| Compound | Symmetry | Functional | Remark | Result |
|---|---|---|---|---|
| Fe12CoGe3 | Pm-3m | r2SCAN | - | upper limit of the phonon spectrum 303 cm⁻¹; mean phonon frequency 197 cm⁻¹; Debye temperature Θ_D based on the mean phonon frequency ⟨ω⟩ 377 K; widest phononic band gap 0 cm⁻¹; energy of zero-point lattice vibrations 36.6 meV/atom; specific heat capacity at constant volume c_V (T = 298 K) 0.388 J/g·K |
| InYLa2O6 | P21/c | r2SCAN | - | upper limit of the phonon spectrum 612 cm⁻¹; mean phonon frequency 279 cm⁻¹; Debye temperature Θ_D based on the mean phonon frequency ⟨ω⟩ 536 K; widest phononic band gap 39 cm⁻¹; energy of zero-point lattice vibrations 52.0 meV/atom; specific heat capacity at constant volume c_V (T = 298 K) 0.362 J/g·K |
| Cu2YKO4 | P4/mmm | r2SCAN | may be too low, without LO-TO splitting | upper limit of the phonon spectrum 589 cm⁻¹ |
| arsenic(II) sulfide | C2/c | r2SCAN+rVV10 | - | upper limit of the phonon spectrum 381 cm⁻¹; mean phonon frequency 205 cm⁻¹; Debye temperature Θ_D based on the mean phonon frequency ⟨ω⟩ 394 K; widest phononic band gap 85 cm⁻¹; energy of zero-point lattice vibrations 38.2 meV/atom; specific heat capacity at constant volume c_V (T = 298 K) 0.420 J/g·K |
| CoYbGe2 | Cmcm | r2SCAN | - | upper limit of the phonon spectrum 314 cm⁻¹; mean phonon frequency 152 cm⁻¹; Debye temperature Θ_D based on the mean phonon frequency ⟨ω⟩ 292 K; widest phononic band gap 10 cm⁻¹; energy of zero-point lattice vibrations 28.3 meV/atom; specific heat capacity at constant volume c_V (T = 298 K) 0.250 J/g·K |
| P2S3 | Pmn21 | r2SCAN+rVV10 | - | upper limit of the phonon spectrum 513 cm⁻¹; highest zone-center longitudinal optical phonon frequency 513 cm⁻¹; mean phonon frequency 268 cm⁻¹; Debye temperature Θ_D based on the mean phonon frequency ⟨ω⟩ 514 K; widest phononic band gap 74 cm⁻¹; energy of zero-point lattice vibrations 49.8 meV/atom |
| PbRaSi2O6 | Cmcm | r2SCAN | - | upper limit of the phonon spectrum 1162 cm⁻¹; highest zone-center longitudinal optical phonon frequency 1162 cm⁻¹; mean phonon frequency 414 cm⁻¹; Debye temperature Θ_D based on the mean phonon frequency ⟨ω⟩ 795 K; widest phononic band gap 112 cm⁻¹; energy of zero-point lattice vibrations 77.1 meV/atom |
| silver tetrafluoroaurate | I4/mcm | r2SCAN | - | upper limit of the phonon spectrum 600 cm⁻¹; highest zone-center longitudinal optical phonon frequency 592 cm⁻¹; mean phonon frequency 231 cm⁻¹; Debye temperature Θ_D based on the mean phonon frequency ⟨ω⟩ 442 K; widest phononic band gap 249 cm⁻¹; energy of zero-point lattice vibrations 42.9 meV/atom |
| Al4B6O15 | R3 | r2SCAN | - | upper limit of the phonon spectrum 1500 cm⁻¹; highest zone-center longitudinal optical phonon frequency 1500 cm⁻¹; mean phonon frequency 636 cm⁻¹; Debye temperature Θ_D based on the mean phonon frequency ⟨ω⟩ 1219 K; widest phononic band gap 170 cm⁻¹; energy of zero-point lattice vibrations 118.2 meV/atom |
| CaRe3(OH)3S4·3H2O | P-3 | r2SCAN+rVV10 | - | upper limit of the phonon spectrum 3652 cm⁻¹; mean phonon frequency 835 cm⁻¹; Debye temperature Θ_D based on the mean phonon frequency ⟨ω⟩ 1603 K; widest phononic band gap 1478 cm⁻¹; energy of zero-point lattice vibrations 155.4 meV/atom; specific heat capacity at constant volume c_V (T = 298 K) 0.426 J/g·K |
| Na3SbSe3 | P213 | r2SCAN+rVV10 | - | upper limit of the phonon spectrum 236 cm⁻¹; highest zone-center longitudinal optical phonon frequency 236 cm⁻¹; mean phonon frequency 123 cm⁻¹; Debye temperature Θ_D based on the mean phonon frequency ⟨ω⟩ 236 K; widest phononic band gap 12 cm⁻¹; energy of zero-point lattice vibrations 22.9 meV/atom |
| stannite Cu2CdGeSe4 | I-42m | r2SCAN | may be too low, without LO-TO splitting | upper limit of the phonon spectrum 275 cm⁻¹ |
| NiGa2Te4 | P1 | r2SCAN+rVV10 | may be too low, without LO-TO splitting | upper limit of the phonon spectrum 222 cm⁻¹ |
| Bi2YO4Br | P4/mmm | r2SCAN | - | upper limit of the phonon spectrum 581 cm⁻¹; mean phonon frequency 256 cm⁻¹; Debye temperature Θ_D based on the mean phonon frequency ⟨ω⟩ 491 K; widest phononic band gap 0 cm⁻¹; energy of zero-point lattice vibrations 47.6 meV/atom; specific heat capacity at constant volume c_V (T = 298 K) 0.262 J/g·K |
| double perovskite WCoCa2O6 | - | r2SCAN+U | - | upper limit of the phonon spectrum 820 cm⁻¹; mean phonon frequency 341 cm⁻¹; Debye temperature Θ_D based on the mean phonon frequency ⟨ω⟩ 655 K; widest phononic band gap 90 cm⁻¹; energy of zero-point lattice vibrations 63.5 meV/atom; specific heat capacity at constant volume c_V (T = 298 K) 0.466 J/g·K |
| AgZnF4 | P21/c | r2SCAN | - | upper limit of the phonon spectrum 534 cm⁻¹; highest zone-center longitudinal optical phonon frequency 534 cm⁻¹; mean phonon frequency 232 cm⁻¹; Debye temperature Θ_D based on the mean phonon frequency ⟨ω⟩ 445 K; widest phononic band gap 53 cm⁻¹; energy of zero-point lattice vibrations 43.1 meV/atom |
| Cu2CrSe4 | I-42m | r2SCAN+rVV10 | - | upper limit of the phonon spectrum 383 cm⁻¹; highest zone-center longitudinal optical phonon frequency 378 cm⁻¹; mean phonon frequency 180 cm⁻¹; Debye temperature Θ_D based on the mean phonon frequency ⟨ω⟩ 345 K; widest phononic band gap 108 cm⁻¹; energy of zero-point lattice vibrations 33.5 meV/atom |
| Ag3F8 | P21/c | r2SCAN | - | upper limit of the phonon spectrum 604 cm⁻¹; highest zone-center longitudinal optical phonon frequency 604 cm⁻¹; mean phonon frequency 258 cm⁻¹; Debye temperature Θ_D based on the mean phonon frequency ⟨ω⟩ 496 K; widest phononic band gap 62 cm⁻¹; energy of zero-point lattice vibrations 48.1 meV/atom |
| AgY3GeS7 | P63 | r2SCAN | - | upper limit of the phonon spectrum 439 cm⁻¹; highest zone-center longitudinal optical phonon frequency 439 cm⁻¹; mean phonon frequency 201 cm⁻¹; Debye temperature Θ_D based on the mean phonon frequency ⟨ω⟩ 385 K; widest phononic band gap 47 cm⁻¹; energy of zero-point lattice vibrations 37.3 meV/atom |
| BaErAgSe3 | Cmcm | r2SCAN+rVV10 | - | upper limit of the phonon spectrum 199 cm⁻¹; highest zone-center longitudinal optical phonon frequency 199 cm⁻¹; mean phonon frequency 114 cm⁻¹; Debye temperature Θ_D based on the mean phonon frequency ⟨ω⟩ 218 K; widest phononic band gap 0 cm⁻¹; energy of zero-point lattice vibrations 21.1 meV/atom |
| stannite GaZn2CuSe4 | - | r2SCAN | - | upper limit of the phonon spectrum 260 cm⁻¹; highest zone-center longitudinal optical phonon frequency 260 cm⁻¹; mean phonon frequency 155 cm⁻¹; Debye temperature Θ_D based on the mean phonon frequency ⟨ω⟩ 297 K; widest phononic band gap 0 cm⁻¹; energy of zero-point lattice vibrations 28.8 meV/atom |
| VRbP2S7 | C2 | r2SCAN+rVV10 | - | upper limit of the phonon spectrum 630 cm⁻¹; highest zone-center longitudinal optical phonon frequency 626 cm⁻¹; mean phonon frequency 253 cm⁻¹; Debye temperature Θ_D based on the mean phonon frequency ⟨ω⟩ 486 K; widest phononic band gap 59 cm⁻¹; energy of zero-point lattice vibrations 47.1 meV/atom |
| sodalite-type Ga3Li4Si3O12Cl | - | r2SCAN | - | upper limit of the phonon spectrum 1019 cm⁻¹; mean phonon frequency 446 cm⁻¹; Debye temperature Θ_D based on the mean phonon frequency ⟨ω⟩ 856 K; widest phononic band gap 209 cm⁻¹; energy of zero-point lattice vibrations 83.0 meV/atom; specific heat capacity at constant volume c_V (T = 298 K) 0.716 J/g·K |
| indium orthoniobate | Pnc2 | r2SCAN | - | upper limit of the phonon spectrum 837 cm⁻¹; mean phonon frequency 364 cm⁻¹; Debye temperature Θ_D based on the mean phonon frequency ⟨ω⟩ 699 K; widest phononic band gap 0 cm⁻¹; energy of zero-point lattice vibrations 67.8 meV/atom; specific heat capacity at constant volume c_V (T = 298 K) 0.418 J/g·K |